{"formula": "GeTa(031) surface", "sg": "#71", "xc": "r2SCAN meta-GGA", "γ_surf [J/m²]": 1.83}
{"formula": "BFeW(001) surface", "sg": "#62", "xc": "r2SCAN meta-GGA", "γ_surf [J/m²]": 3.25}